DFT results

In2Pd9Y in P4/mmm, No. 123, neutral antisite Y on the In sublattice (YIn), 24-atom cell, from the pure elements by TM (remark: doubtful: it includes the strain energy of another functional's geometry) -> E_f -1.3 eV
In3Rh7 in P-1, No. 2, neutral vacancy on the In sublattice (VIn) (next to 12 Rh), 30-atom cell, In-rich by r2SCAN+D3(BJ) -> E_f 3.7 eV
VW3S5Se3 in Pm, No. 6, neutral vacancy on the Se sublattice (v_Se) (site 1 of 3), 24-atom cell, from the pure elements by HSE (remark: doubtful: it includes the strain energy of another functional's geometry) -> E_f 3.1 eV
Al7CuY2 in P4mm, No. 99, neutral antisite Al on the Y sublattice (AlY) (next to 16 Al), 30-atom cell, from the pure elements by HSE (remark: doubtful: it includes the strain energy of another functional's geometry) -> E_f 3.1 eV
YLa2MgO in P4/mmm, No. 123, neutral antisite Mg on the La sublattice (MgLa), 30-atom cell, from the pure elements by r²SCAN -> E_f 1.1 eV
Mo5VGe2 in P-4m2, No. 115, neutral antisite Ge on the Mo sublattice (Ge_Mo) (next to 2 V), 32-atom cell, from the pure elements by LDA (remark: doubtful: it includes the strain energy of another functional's geometry) -> E_f 1.7 eV
W2TaTi2N5 in P3m1, No. 156, neutral interstitial O (O_i), 40-atom cell, from the pure elements by GGA-PBEsol -> E_f 0.4 eV
RuBi2CaO6 in R3, No. 146, neutral antisite Ca on the Bi sublattice (CaBi) (site 2 of 2), 30-atom cell, from the pure elements by r²SCAN -> E_f -4.7 eV
Ru9WTa2 in P4/mmm, No. 123, neutral vacancy on the Ta sublattice (VTa), 48-atom cell, from the pure elements by r²SCAN -> E_f 4.6 eV
Rh5Sc6Ge in Immm, No. 71, neutral vacancy on the Rh sublattice (VRh) (site 3 of 3), 24-atom cell, from the pure elements by r²SCAN -> E_f 2.1 eV
Ga2Zn3Si3N8 in Cmm2, No. 35, neutral vacancy on the N sublattice (VN) (next to 1 Ga and 3 Si), 32-atom cell, from the pure elements by HSE (remark: doubtful: it includes the strain energy of another functional's geometry) -> E_f 5.5 eV
FeCrCoO4 in Imma, No. 74, neutral interstitial O (O_i), 28-atom cell, from the pure elements by GGA-PBEsol (remark: not the ground state; doubtful) -> E_f 1.9 eV
Pd5TiSi in P4/mmm, No. 123, neutral antisite Ti on the Si sublattice (TiSi), 28-atom cell, from the pure elements by PET-OMat-S (machine-learned potential) -> E_f 1.7 eV
ordered WS0.25Te1.75 in P3m1, No. 156, neutral antisite S on the Te sublattice (STe) (site 1 of 7), 36-atom cell, from the pure elements by HSE (remark: doubtful: it includes the strain energy of another functional's geometry) -> E_f -1.0 eV
MoNbN in P4/nmm, No. 129, neutral vacancy on the Mo sublattice (VMo), 24-atom cell, from the pure elements by LAK (remark: doubtful: it includes the strain energy of another functional's geometry) -> E_f 2.8 eV
Hg3Cd2S3Se2 in Imm2, No. 44, neutral vacancy on the Se sublattice (VSe) (site 1 of 2), 30-atom cell, from the pure elements by r2SCAN+rVV10 -> E_f 1.9 eV
Au11PtSr in P-1, No. 2, neutral vacancy on the Au sublattice (VAu) (site 2 of 7), 26-atom cell, from the pure elements by HSE (remark: doubtful: it includes the strain energy of another functional's geometry) -> E_f 1.0 eV
Na4NiTeO6 in P-1, neutral Na vacancy (site 1 of 5), 48-atom cell, from the pure elements by GGA-PBEsol -> E_f 2.3 eV
Y6Au5Sn in Cmmm, neutral Sn-on-Au antisite (site 2 of 3), 36-atom cell, from the pure elements by r²SCAN (remark: doubtful) -> E_f 0.5 eV
TiKS2 in R3m, No. 160, neutral vacancy on the K sublattice (VK), 28-atom cell, from the pure elements by GGA-PBEsol -> E_f 0.6 eV
Ni9Mn2Sb in P4/mmm, No. 123, neutral vacancy on the Ni sublattice (VNi) (site 3 of 4), 48-atom cell, from the pure elements by r²SCAN (remark: doubtful: it includes the strain energy of another functional's geometry) -> E_f 2.0 eV
MgPb3S4 in R-3m, neutral S vacancy (next to 6 Pb), 32-atom cell, from the pure elements by r²SCAN -> E_f 2.3 eV
Ni3CrTe4 in P-43m, No. 215, neutral vacancy on the Te sublattice (VTe), 32-atom cell, from the pure elements by BLYP (remark: doubtful: it includes the strain energy of another functional's geometry) -> E_f 0.9 eV
Cd3ZnO4 in Cmmm, neutral O vacancy (next to 5 Cd and 1 Zn), 32-atom cell, from the pure elements by r2SCAN+D3(BJ)-ATM (remark: doubtful: it includes the strain energy of another functional's geometry) -> E_f 3.5 eV
MgPd4As2 in P1, neutral Pd interstitial, 28-atom cell, from the pure elements by rev-vdW-DF2 (remark: doubtful: it includes the strain energy of another functional's geometry) -> E_f 1.1 eV
ordered Mg0.5Hg0.5I in P63/mmc, No. 194, neutral vacancy on the Hg sublattice (VHg), 32-atom cell, from the pure elements by HSE -> E_f -0.1 eV
SnTa2HfSe8 in P2/m, No. 10, neutral antisite Ta on the Se sublattice (TaSe) (next to 1 Sn and 2 Ta), 36-atom cell, from the pure elements by r2SCAN+D3(BJ) -> E_f 2.5 eV
NiIr2 in Pnma, No. 62, neutral vacancy on the Ni sublattice (VNi), 24-atom cell, Ir-rich by HSE (remark: doubtful: it includes the strain energy of another functional's geometry) -> E_f 2.2 eV
Fe4PtPd3 in Cmmm, neutral Pd vacancy (site 2 of 3), 32-atom cell, from the pure elements by GGA-PBEsol -> E_f 2.3 eV
CoRhSrO6 in P312, No. 149, neutral interstitial Sr (Sr_i), 27-atom cell, from the pure elements by optB88-vdW (remark: doubtful: it includes the strain energy of another functional's geometry) -> E_f -4.7 eV
CuPd9Zr2 in P4/mmm, No. 123, neutral vacancy on the Zr sublattice (VZr), 24-atom cell, from the pure elements by HSE (remark: doubtful: it includes the strain energy of another functional's geometry) -> E_f 5.7 eV
YSc4AlN6 in P3m1, neutral Y vacancy, 48-atom cell, from the pure elements by r²SCAN -> E_f 8.5 eV